First-principles data

triclinic Al15Lu17O48 (space group P-1) by DFT (r2SCAN) → shear modulus 121 GPa, Young's modulus 306 GPa
cubic Ca24O32PoSn3 (space group Pm-3m) by DFT (r2SCAN) → shear modulus 69 GPa, Young's modulus 171 GPa
rhombohedral NiP2S6Sn (space group R3) by r²SCAN+rVV10 → shear modulus 14 GPa, Young's modulus 37 GPa
hexagonal CuNZr2 (space group P6_3/mmc) by DFT (r2SCAN) → shear modulus 30 GPa, Young's modulus 84 GPa
tetragonal C4TaTi3 (space group I4/mmm) by DFT (r2SCAN) → shear modulus 216 GPa, Young's modulus 518 GPa
cubic AgSc2Zn (space group Fm-3m) by DFT (r2SCAN) → shear modulus 40 GPa, Young's modulus 105 GPa
orthorhombic Mg12Ni23O36V (space group Amm2) by r²SCAN+U → shear modulus 117 GPa, Young's modulus 292 GPa
trigonal BiLu2O2 (space group P-3m1) by r²SCAN+rVV10 → shear modulus 31 GPa, Young's modulus 85 GPa
Sr3Fe2O5F2 (space group I4/mmm) by r²SCAN+U → shear modulus 49 GPa, Young's modulus 130 GPa
Sr3Pt2Sb2I (space group R-3m) by r²SCAN+rVV10 → shear modulus 24 GPa, Young's modulus 62 GPa
tetragonal silicon ditelluride (space group I-42d) by DFT (r2SCAN) → shear modulus 2 GPa, Young's modulus 5 GPa
monoclinic Be4Hf10HgSi8Ta2Te4 (space group C2/m) by DFT (r2SCAN) → shear modulus 33 GPa, Young's modulus 79 GPa
triclinic Nb4O11 (space group P1) by DFT (r2SCAN) → shear modulus 51 GPa, Young's modulus 135 GPa
rhombohedral Ag2Hg2SbZr15 (space group R-3c) by r²SCAN+rVV10 → shear modulus 61 GPa, Young's modulus 154 GPa
TlBi15O8F32 (space group P1) by r²SCAN+rVV10 → shear modulus 31 GPa, Young's modulus 78 GPa
hexagonal dilithium peroxide by DFT (r2SCAN) → shear modulus 58 GPa, Young's modulus 140 GPa
tetragonal NbPt2Zn (space group I4/mmm) by DFT (r2SCAN) → shear modulus 60 GPa, Young's modulus 165 GPa
LaAgO3 (space group Pbcm) by DFT (r2SCAN) → shear modulus 49 GPa, Young's modulus 129 GPa
tetragonal Ga2P4SiZn (space group I-42m) by DFT (r2SCAN) → shear modulus 59 GPa, Young's modulus 145 GPa
tetragonal ordered Ga0.5Al0.5P (space group I-42d) by r²SCAN+rVV10 → shear modulus 54 GPa, Young's modulus 135 GPa
trigonal I6PbPt (space group P-31c) by r²SCAN+rVV10 → shear modulus 4 GPa, Young's modulus 11 GPa
orthorhombic N19Zr14 (space group Cmcm) by DFT (r2SCAN) → shear modulus 113 GPa, Young's modulus 291 GPa
MgGaPSe (space group R3m) by r²SCAN+rVV10 → shear modulus 31 GPa, Young's modulus 81 GPa
hexagonal N3P2Ti4 (space group P6_3/mmc) by DFT (r2SCAN) → shear modulus 95 GPa, Young's modulus 250 GPa
monoclinic lanthanum(III) tungstate (space group C2/c) by DFT (r2SCAN) → shear modulus 30 GPa, Young's modulus 78 GPa
triclinic Ag2AsCs4Te8V (space group P-1) by r²SCAN+rVV10 → shear modulus 6 GPa, Young's modulus 16 GPa
cubic Bi4Cu3La3 (space group I-43d) by r²SCAN+rVV10 → shear modulus 47 GPa, Young's modulus 116 GPa
Hf12TlPbGe4C6 (space group P3) by DFT (r2SCAN) → shear modulus 91 GPa, Young's modulus 227 GPa
trigonal Ca5Ge3La (space group P3m1) by DFT (PBEsol) → shear modulus 23 GPa, Young's modulus 57 GPa
orthorhombic Ir2Mo (space group Pnma) by DFT (r2SCAN) → shear modulus 200 GPa, Young's modulus 503 GPa
monoclinic ordered K0.5Na0.5ZnHTe (space group P2_1/m) by r²SCAN+rVV10 → shear modulus 11 GPa, Young's modulus 26 GPa
hexagonal B2OsRu (space group P-6m2) by DFT (r2SCAN) → shear modulus 215 GPa, Young's modulus 535 GPa